Simulation summary

tribarium silicate (space group I4/mcm), substitutional rhodium on the silicon site, 1-in-4 replacement by r²SCAN → net spin magnetic moment per cell 1 μB, largest on-site spin moment 0.474 μB
Cu3 Sb1 Se4 (space group I-42m), substitutional manganese on the antimony site, 1-in-4 replacement by HSE06 → net spin magnetic moment per cell 3.099 μB, largest on-site spin moment 4.253 μB
O6 Os1 Ru1 Sr1 (space group P312), substitutional nitrogen on the oxygen site, doped with 5.56% nitrogen by r²SCAN (remark: doubtful) → net spin magnetic moment per cell 1 μB, largest on-site spin moment 1.450 μB
AgC2N2H4S (space group P-1), neutral vacant hydrogen site (site 1 of 4), 60 atoms/cell by r²SCAN → net spin magnetic moment per cell 1 μB, largest on-site spin moment 0.221 μB
Cr3 N1 Pt1 (space group R-3m), substitutional oxygen on the nitrogen site, 1-in-7 replacement by GGA-PBEsol (remark: doubtful: the cells may be in different spin or electronic states, so their differences needn't come from the stated change) → net spin magnetic moment per cell 4.883 μB
C2 Cs1 Cu1 (space group P4_2/mmc), neutral vacant copper site, 32 atoms/cell by r2SCAN+D3(BJ)-ATM → net spin magnetic moment per cell 0.909 μB
Al6 Co2 Ni3 Rh1 (space group P4mm), substitutional iron on the rhodium site, 1-in-4 replacement by GGA-PBEsol (remark: doubtful: the cells may be in different spin or electronic states, so their differences needn't come from the stated change) → net spin magnetic moment per cell 0.023 μB
ordered AlP0.5As0.5 (space group P1), neutral hydrogen in an interstitial position, 32 atoms/cell by GGA-PBEsol (remark: doubtful: it relaxed to a cell whose proportions differ from the given one's by over 8%) → net spin magnetic moment per cell 0.639 μB, largest on-site spin moment 0.088 μB